Computed values

- HfNbS₄, 2D sheet, uniaxial strain of +1.2% parallel to the shortest primitive vector: GGA-PBE density of states within about 0.2 eV of the Fermi level 0.379 states/eV per atom
- monoclinic Sr₂ZrRuO₆ [C2/m, #12], +3% strain applied along the [100] axis: RPBE density of states within about 0.2 eV of the Fermi level 0.283 states/eV per atom, spin polarisation near the Fermi level -99.52 %, largest spin moment on one atom 1.414 μB
- Co3N [P6322]: GGA-PBEsol density of states within about 0.2 eV of the Fermi level 1.212 states/eV per atom, spin polarisation near the Fermi level -42.86 %, largest spin moment on one atom 0.834 μB
- TiNbSi2 [Pmmm], +3% uniaxial strain along [010], other dimensions held: DFT-LDA density of states within about 0.2 eV of the Fermi level 0.623 states/eV per atom, mean Fermi velocity 4.418 10⁵ m/s, energy relative to the unstrained cell 10.23 meV/atom, uniaxial stress, positive in tension 7.579 GPa
- CsCl-type AgZn, [001], [110] shear strain component = +0.75%: PW91 density of states within about 0.2 eV of the Fermi level 0.244 states/eV per atom, mean Fermi velocity 14.15 10⁵ m/s
- hexagonal HfSeTe [P6̄m2, #187]: DFT-LDA density of states within about 0.2 eV of the Fermi level 0.381 states/eV per atom
- monoclinic ordered Sn₀.₃₇₅Ge₀.₆₂₅ [Pm, #6]: MS2 density of states within about 0.2 eV of the Fermi level 0.097 states/eV per atom
- hcp Cu: GGA-PBEsol density of states within about 0.2 eV of the Fermi level 0.322 states/eV per atom, mean Fermi velocity 10.04 10⁵ m/s
- monoclinic Ta₂W₂Mo₃ [C2/m, #12], biaxially strained by -0.8% in the (001) plane: r2SCAN meta-GGA density of states within about 0.2 eV of the Fermi level 0.419 states/eV per atom, energy relative to the unstrained cell 2.638 meV/atom, mean in-plane stress, positive in tension -2.929 GPa
- FeTe [P63/mmc]: GGA-PBEsol density of states within about 0.2 eV of the Fermi level 1.269 states/eV per atom, spin polarisation near the Fermi level -61.49 %, largest spin moment on one atom 2.197 μB; vs expt.: FeTe (P4/nmm): ordered moment 2 μB (for Fe)
- orthorhombic Sn₂SbNbO₆ [Pmm2, #25]: r2SCAN meta-GGA density of states within about 0.2 eV of the Fermi level 0.227 states/eV per atom
- rhombohedral TaMnB₄ [R3m, #160], biaxially strained by -2% in the (0001) plane: GGA-PBE density of states within about 0.2 eV of the Fermi level 0.410 states/eV per atom, spin polarisation near the Fermi level 19.48 %, largest spin moment on one atom 1.381 μB
- Sb4As3I3 [Cm], +4.5% uniaxial strain along [001]: PBE+D3(BJ) density of states within about 0.2 eV of the Fermi level 0.199 states/eV per atom, energy relative to the unstrained cell 6.741 meV/atom, uniaxial stress, positive in tension 1.698 GPa
- rock-salt TaC [Fm-3m]: r²SCAN+D3(BJ)-ATM density of states within about 0.2 eV of the Fermi level 0.302 states/eV per atom, mean Fermi velocity 10.04 10⁵ m/s
- orthorhombic NbTi₃Si₂Ge₂ [Pmmm, #47], at p = 5 GPa: GGA-PBEsol density of states within about 0.2 eV of the Fermi level 0.593 states/eV per atom
- rhombohedral AgAl [R3̄m, #166], -1% strain applied along the [11̄00] axis: GGA-PBEsol density of states within about 0.2 eV of the Fermi level 0.344 states/eV per atom, energy relative to the unstrained cell -0.076 meV/atom, uniaxial stress, positive in tension -0.119 GPa
- cubic LaSnRuTiO₆ [F4̄3m, #216]: AM05 density of states within about 0.2 eV of the Fermi level 0.400 states/eV per atom, spin polarisation near the Fermi level -32.53 %, largest spin moment on one atom 0.505 μB
- tetragonal NiSn₃P₄ [I4̄2m, #121], at p = 4 GPa: WC (remark: doubtful) density of states within about 0.2 eV of the Fermi level 0.061 states/eV per atom
- tetragonal NaBiTe₂ [P4/mmm, #123]: r2SCAN meta-GGA density of states within about 0.2 eV of the Fermi level 0.158 states/eV per atom
- GeVCSn [R3m], at 8 GPa: rev-vdW-DF2 (remark: doubtful: the average over energy may be far from the value at the Fermi level itself, and can even change the other way) density of states within about 0.2 eV of the Fermi level 0.561 states/eV per atom
- antifluorite K₂OsBr₆, +2% strain applied along the [001] axis: GGA-PBEsol density of states within about 0.2 eV of the Fermi level 0.529 states/eV per atom, spin polarisation near the Fermi level -95.33 %, largest spin moment on one atom 1.395 μB, energy relative to the unstrained cell 0.480 meV/atom, uniaxial stress, positive in tension 0.275 GPa
- orthorhombic Pt₃Zn₃AlGe [Amm2, #38]: PW91 density of states within about 0.2 eV of the Fermi level 0.354 states/eV per atom
- orthorhombic InAgAu₂Sn₂ [Immm, #71], at the lattice parameters of InCuAu₂Sn₂: GGA-PBE density of states within about 0.2 eV of the Fermi level 0.379 states/eV per atom
- HfVPtSe6 [P3m1]: DFT-LDA density of states within about 0.2 eV of the Fermi level 0.350 states/eV per atom, spin polarisation near the Fermi level 60.88 %, largest spin moment on one atom 1.258 μB